RuAl (110) surface, bare before adsorption, with 16.0 × 10¹⁴ F atoms/cm² adsorbed, 1.00 nm² supercell
functional: r2SCAN+rVV10
remark: a rebuilt layer, which a real surface needn't reach; r2SCAN+rVV10's magnetism here may be an artefact
mean Bader charge before the modification (lifted surface Al bonded to 4 F of the added atoms): 1.72 e
mean Bader charge after the modification (lifted surface Al bonded to 4 F of the added atoms): 2.63 e

amorphous InGaZnO4, O atom (bonded to 2 In and 2 Zn; 3.44 Å from the defect) at interstitial H (charge +1; as a hydroxyl; nearest metals Ga at 2.5 Å, Zn at 2.6 Å, Zn at 2.7 Å, In at 2.7 Å and Zn at 3.1 Å)
functional: DFT (r2SCAN)
remark: not checked against measurements; a learned potential made the glass; without the cell's charged background, about 0.2 eV higher per unit of positive charge; with the core hole its sign may differ
initial-state O 1s binding-energy shift (relative to its element's mean in the defect-free film): 0.56 eV
initial-state O 1s binding-energy shift (relative to the same atom without the defect): 0.10 eV

Si(100)-(2×1), with one H on each dimer atom, reaction Si-H* + SiH4 → Si-SiH3* + H2 (ligand exchange on a hydrogen-ended surface), 1.18 nm² cell
functional: r2SCAN+rVV10
H-H distance at the transition state (a bond that the reaction forms): 1.06 Å
Si-Si distance at the transition state (a bond that the reaction forms): 2.52 Å
Si-H distance at the transition state (a bond that the reaction breaks, shorter of two): 1.66 Å
Si-H distance at the transition state (a bond that the reaction breaks, longer of two): 1.83 Å
lower bound on the transition state's imaginary frequency: 1139 cm-1

β-Si3N4(0001) surface with 6.0 NH2 groups and 6.0 NH groups per nm², etch step (*N)2(*NH)SiCl + H2O(g) → (*N)2SiCl(OH)···*NH2 (H2O adding across the Si-N back bond (to *NH)), cell area 1.50 nm²
functional: r2SCAN+rVV10
remark: this method missed its lab check on barriers
activation barrier (from the adsorbed state): 1.78 eV
transition-state energy (relative to the separated reactants): 1.34 eV

dehydrated amorphous SiO2 with strained, exposed Si sites and 1.4 free OH/nm², surface O atom (bonded to Si, and to Hf of the adsorbate; 0.9 Å below the adsorbate-free surface's top heavy atom; one of 3 alike) beside reacted Hf(NEtMe)4 (split into C6H16HfN2 (on O and Si) and 2 × C3H8N (on Si)), surface coverage 0.69 nm⁻²
functional: r2SCAN ΔSCF on r2SCAN+rVV10 geometries
remark: its lab check passed, but had no case like this; one small patch, and a learned potential made the glass; the surface is metastable, as it has a lower form; other products may be lower
core-level O 1s binding energy (from the vacuum level of the adsorbate-free surface, calibrated to one measured line): 536.30 eV
core-level O 1s binding-energy shift (relative to the substrate's own line): -1.87 eV
initial-state part of the O 1s shift (relative to the substrate's own line): -1.10 eV
final-state (screening) part of the O 1s shift (relative to the substrate's own line): -0.77 eV

breakdown of Si(CH3)(CHCH2) already adsorbed on copper (111) into SiCHCH2* and CH3*
functional: optB88-vdW//rev-vdW-DF2
remark: the same calculation in rev-vdW-DF2 missed its lab check
activation barrier from the adsorbed reactant: 1.20 eV

clean TiN(100), WCl5 adsorbed on a full inhibitor layer of butanethiol (bound by BuSH → C4H9S* + ½ H2; 5.6 per nm²), surface cell area 1.78 nm²
functional: transition-state theory on optB88-vdW//r2SCAN+rVV10
remark: not checked against measurements; the reference layer relaxed to a lower form; with estimated vibrations
Arrhenius activation energy of molecular desorption (400 °C): 0.59 eV
log10 of the rate constant of molecular desorption in s⁻¹ (250 °C): 11.2
log10 of the rate constant of molecular desorption in s⁻¹ (400 °C): 12.6

B in fcc Rh (at the Σ7 (321)[-111] STGB), interstitial dopant, areal concentration 3.7×10¹⁸ m⁻²
functional: PBEsol + Landauer transport
remark: the same calculation in r2SCAN missed its lab check on pure metals' clean boundaries; may not be converged
specific resistance added to the clean boundary's: -0.025 fΩ m²
specific resistance: 0.482 fΩ m²
mean electron reflection probability: 52.5 %
Landauer conductance per area: 1.089 ×10¹⁵ S/m²

MoF2* dissociation to MoF* + F* on O/Mo(110) with 6.2 O atoms/nm², supercell area of 1.12 nm²
functional: RPBE//rev-vdW-DF2
remark: the layer rearranges into a higher form than its reference, and a lower one may exist
activation barrier from the adsorbed reactant: 0.34 eV
reverse activation barrier from the separately adsorbed products: 0.28 eV
energy of the transition state less that on the clean surface, both relative to the gas: 0.58 eV

monoclinic hafnium dioxide, Sc(Hf) center, charge 0, spin 1/2, about C1 symmetry, nucleus: O with 3 Hf at 2.04 to 2.19 Å, 2.7 Å from the atom with the most spin
functional: hybrid DFT (HSE06)
remark: a lower, rearranged state exists
principal ¹⁷O hyperfine value (smallest in size): -0.91 MHz
principal ¹⁷O hyperfine value (middle in size): -1.35 MHz
principal ¹⁷O hyperfine value (largest in size): -30.1 MHz
core-polarization part of the isotropic ¹⁷O hyperfine coupling: 8.08 MHz

a-Al2O3 slab with 7.2 surface OH per nm², Mo(CO)6 adsorbed on a full inhibitor layer of 1-octanethiol (bound by OctSH + OH* → C8H17S* + H2O; 4.5 per nm²), less one molecule per cell,, surface cell area 1.11 nm²
functional: r2SCAN+rVV10
remark: not checked against measurements; one patch of a glass that a learned potential made; the slab has a lower form
molecular adsorption energy (negative if bound): -0.48 eV

amorphous In-Ga-Zn oxide (In:Ga:Zn = 1:3:6), Zn atom (neighbours O at 1.88, 1.96, 2.03 and 2.06 Å; nearest metal Zn at 2.80 Å; 2.29 Å from the defect) at an O vacancy (charge +1; the missing O was bonded to 1 Ga and 3 Zn; nearest metals Zn at 1.8 Å, Zn at 2.1 Å, Zn at 2.3 Å, Ga at 2.7 Å and Zn at 2.9 Å)
functional: HSE06 on r2SCAN geometries
remark: a learned potential made the glass; this form is never the stable one in HSE06
net s spin on the atom (in its PAW sphere): -0.001 electrons
net p spin on the atom (in its PAW sphere): -0.001 electrons
net d spin on the atom (in its PAW sphere): 0.003 electrons

pristine Ru(0001), reaction Si(nBu)(OH)3 → C4H11O3Si* + H* (by O-H scission; Si(nBu)(OH)3 = butyltrihydroxysilane), surface cell area 1.01 nm²
functional: r2SCAN+rVV10
remark: not checked against measurements
reaction energy (from the separated reactants to the adsorbed products, with the surface annealed): -2.53 eV

gas-phase reaction [Y(OEt)3]2 → 2 Y(OEt)3
functional: a collision-limit estimate on ωB97M-V//PBE0-D3(BJ)
remark: not checked against measurements
log10 of an upper bound on the high-pressure rate constant in s⁻¹ (200 °C): -6.8
log10 of an upper bound on the high-pressure rate constant in s⁻¹ (300 °C): -1.5
log10 of an upper bound on the high-pressure rate constant in s⁻¹ (400 °C): 2.2

the gas-phase dissociation YH(OEt)2⁻ → Y(OEt)2⁻ + H
functional: ωB97M-V//ωB97X-D3(BJ)
remark: not checked against measurements
dissociation energy at 0 K: 2.66 eV

nickel disilicide (NiSi2) [No. 225], freestanding 0.62 nm thick membrane with (111) surface orientation, made, atomic layers: 6, termination: Si on Ni (both surfaces), as-cut outer layer spacing: 0.78 Å, adsorbate: H (ordered, top surface), coverage: 8 atoms/nm², temperature: 300 K, current direction: [1-21]
functional: PBEsol on rescaled r2SCAN geometries
remark: not checked against measurements; for the clean film: a slightly lower magnetic state may exist
ratio to the clean film's ballistic conductance (along the same crystal direction): 0.942

amorphous In-Ga-Zn-O (In:Ga:Zn = 5:1:3), Zn atom (bonded to 4 O; 3.24 Å from the defect) at an O vacancy holding two H (charge 0; as two H on metals; the missing O was bonded to 2 In and 1 Zn; nearest metals In at 2.1 Å, In at 2.1 Å, Zn at 2.2 Å, In at 3.2 Å and Zn at 3.2 Å)
functional: LAK on r2SCAN geometries
remark: such values missed their lab check; a learned potential made the glass
quadrupole coupling C_Q of ⁶⁷Zn: -20.0 MHz

amorphous In-Ga-Zn-O (In:Ga:Zn = 5:1:6), O atom (bonded to 4 In; 2.74 Å from the defect) at interstitial H (charge -1; as H on metal; nearest metals Zn at 1.7 Å, In at 2.0 Å, In at 2.8 Å, In at 3.0 Å and Zn at 3.1 Å)
functional: DFT (r2SCAN)
remark: such values missed their lab check; a learned potential made the glass; usually not the lowest form at this charge
quadrupole coupling C_Q of ¹⁷O: 1.74 MHz
field-gradient asymmetry η: 0.57

amorphous SiO2 on amorphous InGaZnO4 (model 2), In atom (bonded to 5 O at 2.06 to 2.25 Å; 2.7 Å from the defect's centre; 0.3 Å into the amorphous InGaZnO4 from the interface) at an O vacancy with added H (charge +3; 0.4 Å into the amorphous InGaZnO4 from the interface) in a stack
functional: PBEsol ΔSCF on HSE06 geometries
remark: atoms' shifts narrowly missed their lab check; one small model of the interface; includes a wider rearrangement of the stack; atoms move off their sites; the passivant doesn't stay bonded at the defect; a final state kept from drawing electrons into an empty level
core-level In 3d binding-energy shift (relative to the same atom without the defect): 1.25 eV
initial-state part of the In 3d shift (relative to the same atom without the defect): 1.43 eV
final-state (screening) part of the In 3d shift (relative to the same atom without the defect): -0.18 eV

Mo(NMe2)4 adsorbed on Si0.5Ge0.5(100)-(2×1), with one H on each dimer atom, associative (non-dissociative) adsorption at 0.82 nm⁻²
functional: r2SCAN+rVV10
remark: the gap nearly closes, so it's sensitive to the cell and method; one random arrangement of the alloy
shortest nonbonded distance from adsorbate H to surface Ge: 2.95 Å

alpha-gallia [No. 167], Zn(Ga) center, direction-averaged, q = -1, n_def = 1e20 cm⁻³, carrier-phonon scattering not included
functional: HSE06 (partly with r2SCAN force constants) + T-matrix and Boltzmann transport
remark: the same calculation in r2SCAN missed its lab check on dopants that give free carriers
lattice thermal conductivity at 300 K (with only the defect's mass change): 14.7 W/(m K)

amorphous In-Ga-Zn-O (In:Ga:Zn = 2:2:1), In atom (bonded to 6 O; 3.30 Å from the defect) at interstitial H (charge -1; as H on metal; nearest metals Zn at 1.6 Å, In at 2.0 Å, In at 3.3 Å, Ga at 3.4 Å and In at 3.6 Å)
functional: LAK on r2SCAN geometries
remark: such values missed their lab check, which had only other elements; a learned potential made the glass; usually not the lowest form at this charge; includes a lasting rearrangement of the glass; the sign means little, as η is near 1
quadrupole coupling C_Q of ¹¹⁵In: 233 MHz

aqueous Si-Si cleavage reaction between HF and the Si(SiH3)F2-SiH3 cluster model of silicon, 1 further explicit water, etchant at 1 mol/L, direct path with no adduct
functional: ωB97M-V/C-PCM//B3LYP-D4
remark: this method missed its lab check
Gibbs energy barrier at 25 °C (largest rise from the reactants or any minimum reached first): 137.0 kJ/mol
log10 of the Eyring rate per bond in s⁻¹ (25 °C, 1 mol/L of etchant): -11.2

crystalline germanium (Fd-3m) with 3.4×10²⁰ cm⁻³ of nitrogen impurities occupying 0.781% of the lattice sites, periodic neutral impurities, r2SCAN lattice of the undoped host, spin-orbit coupling neglected, conduction band minimum taken at the L point
functional: LAK on r2SCAN geometries
remark: not checked against measurements; one dopant per cell can't show mixed charge states
number of free carriers per dopant in the host's bands: 0.00